At the HSEsol level, a sheet of ZrSe2Br2 (P-1) (1 layer) shows a conduction band minimum below the vacuum level of 4.22 eV.
According to MS1, Pt2B (Fddd, #70) has an electronic DOS in a window of about ±0.4 eV centered on the Fermi energy of 0.302 states/eV per atom.
At the WC level, a (111) slab of MoCr (Fd-3m, #227) (13.8 Å thick film) (remark: doubtful: it includes the strain energy of another functional's geometry) shows a surface energy σ of 3.50 J m-2.
According to DFT (LDA), Rh2MoWO10 (Pmm2) (remark: doubtful) has a net magnetic moment μ of 0.00 μB per atom.
According to DFT (LDA), the (010) surface of Cs2Li3I5 (C2/m) (7.0 Å film) has an ionization energy of 5.13 eV.
According to DFT-r2SCAN, a substitutional Ga impurity at the B site (next to 1 C) in B6C (R-3m, #166) (substituted fraction x = 1/48) has a unit-cell parameter a of 5.609 Å, a unit-cell edge length c of 12.22 Å, an average distance from the dopant atom to the nearest neighboring atom of 1.789 Å and a volume change per atom of 2.092 %.
At the DFT-HSE06 level, a substitutional S impurity at the Se site in a sheet of Sn2Te2Se (substituted fraction x = 1/7) shows a computed HOMO-LUMO energy gap ΔEHL of 0.000 eV.
At the optB88-vdW level, a neutral Ru vacancy in Nb3Ru (P4/mmm) (32-atom cell, Ru-rich) (remark: doubtful: it includes the strain energy of another functional's geometry) shows an energy of formation of 3.09 eV.
According to DFT-HSE06, the (100) surface of Co5NiAl6 (P2/m) (6.0 Å film) has an electronic DOS in a window of about ±0.2 eV centered on the Fermi energy of 0.392 states/eV per atom.
At the DFT-r2SCAN level, a neutral Pb-on-S antisite (next to 6 Pb) in BaPb2S3 (P-3m1, #164) (24 atoms/cell) shows a computed largest spacing between adjacent energy levels near the Fermi level of 0.207 eV and a computed HOMO-LUMO energy gap ΔEHL of 0.000 eV.
According to DFT-HSE06, a substitutional Ni impurity at the Si site in ThSiSe (I4/mmm, #139) (substituted fraction x = 1/10) (remark: doubtful) has a substitutional energy of 0.78 eV.
At the DFT-r2SCAN level, a (11-20) slab of MgZr3Rh4 (R-3m, #166) (9.1 Å thick film) shows an electron work function of 4.10 eV.
According to DFT-PBEsol, a substitutional Y impurity at the Sr site in Sr2CaAl9 (R-3m, #166) (substituted fraction x = 1/8) has a substitutional energy of -0.53 eV.
According to DFT-HSE06, Cs6K4CuAgSb4 (P2/m, #10) has a volume of 41.8 A^3/atom.
At the BLYP level, a substitutional Sc impurity at the Ta site in Zr2TaMoC4 (P1, #1) (substituted fraction x = 1/4) (remark: doubtful: it includes the strain energy of another functional's geometry) shows a substitutional energy of -0.65 eV.
According to WC, a (010) slab of RbBeCl3 (Cmc21, #36) (6.9 Å thick film) has a conduction band minimum below the vacuum level of 1.40 eV.
According to MACE-MPA-0 (machine-learned potential), a substitutional Br impurity at the Cl site in a sheet of TlOCl (thallium oxychloride) (substituted fraction x = 1/8) has a substitutional energy of 0.20 eV.
At the DFT-PBEsol level, a (100) slab of Ru3Al2B2 (Cmmm, #65) (7.6 Å thick film) shows an electron work function of 4.50 eV.
At the PET-OMat-S (machine-learned potential) level, the neutral Sn vacancy (4-fold site) in Sr2Pd4Sn3As (P-4m2, #115) (30 atoms per supercell, pure elements as reference) shows an energy of formation of 0.87 eV.
According to DFT-HSE06, Sc substituting for Ti in Zr2TiGa2 (C2/m) (1 in 7) has an electronic DOS in a window of about ±0.4 eV centered on the Fermi energy of 0.598 states/eV per atom.
At the r²SCAN+SOC level, a neutral Nb-on-Zn antisite in NbPd6Zn (P4/mmm, #123) (32 atoms per supercell, pure elements as reference) (remark: doubtful: it includes the strain energy of another functional's geometry) shows an energy of formation of 0.05 eV.
According to DFT-r2SCAN, a (010) slab of Ag2SiSeTe2 (Cmc21, #36) (7.4 Å thick film) has a conduction band minimum below the vacuum level of 4.07 eV.
At the DFT-r2SCAN level, a substitutional Pb impurity at the In site (5-fold site) in SrMgIn3 (I-4m2, #119) (substituted fraction x = 1/15) shows a substitutional energy of 0.28 eV.
According to DFT-PBEsol, a (110) slab of LiZrPtGa (F-43m, #216) (11.1 Å thick film) has a computed VBM–CBM gap of 0.00 eV.